baddeleyite-type HfO₂, hydrogen interstitial paired with the hydrogen interstitial, total magnetization (μB): 1 for q = -1, 0 for q = -2, metastable minimum for q = -1 by HISS (remark: one charge is never the lowest (negative U); it has rearranged away from the named sites; the pair isn't bound at some charges; such values missed their lab check) => vertical emission energy for radiative capture of an electron by the defect in charge state -1 1.03 eV, vertical photoionisation energy for electron release from charge state -2 5.01 eV